Calculated properties

| compound | symmetry | system | method | remark | work function [eV] | expt. |
|---|---|---|---|---|---|---|
| PdPtSTe | R3m | sheet, 4 layers | r2SCAN+D3(BJ) | doubtful | 5.7 | - |
| orthorhombic nickel germanide | - | (001) surface plane, 5.7 Å film | r2SCAN meta-GGA | - | 4.5 | - |
| β-Sn | I41/amd | (101) surface, 11.3 Å film | PW91 | - | 4.0 | Sn (I41/amd): work function 4.35 eV |
| WGeSi | C2/m | (100) surface plane, 12.4 Å film | DFT (PBEsol) | - | 4.5 | - |
| karelianite (vanadium sesquioxide) | - | (0001) surface plane, 7.2 Å film | DFT (PBE) | - | 3.3 | V2O3 (R-3c): work function 4.9 eV (photoemission spectroscopy) |
| WSn2 | P6222 | (0001) surface, 12.5 Å film | r2SCAN meta-GGA | - | 4.2 | - |
| Sn$_{2}$GeSSe$_{5}$ | - | bismuth atom occupying a tin lattice site (Bi$_{Sn}$) (next to 2 S and 4 Se) in a sheet, 1 in 6 | PBE+D3 | doubtful | 6.0 | - |
| ordered Sn$_{0.5}$Ge$_{0.5}$Bi$_{2}$Te$_{4}$ | Cm | sheet, 2 layers | DFT-LDA | doubtful | 5.3 | - |
| platinum diselenide | - | antimony atom occupying a selenium lattice site (Sb$_{Se}$) in a sheet, 12.5% Sb | DFT (PBE) | doubtful | 5.4 | - |
| ScVC$_{2}$ | R$\bar{3}$m | (11$\bar{2}$0) surface plane, 9.2 Å film | DFT (PBE) | - | 3.5 | - |
| RuCoSi$_{2}$ | - | (001) film, about 9 Å thick | r2SCAN+SOC | - | 4.5 | - |
| InCu3O2 | R-3m | (0001) surface, 9.7 Å film | DFT-LDA | - | 5.0 | - |
| CoFe | - | (110) film, about 10 Å thick, with Hf for the outermost Fe | DFT (PBE) | - | 3.7 | - |
| CoWP | Pnma | (001) surface plane, 6.7 Å film | DFT (PBEsol) | - | 4.3 | - |
| WMoSi4 | C2/m | (100) surface, 7.9 Å film | optB88-vdW | - | 4.5 | - |
| VW2 | - | (001) film, about 13 Å thick ({110} on the underlying cubic axes) | DFT-LDA | - | 5.1 | - |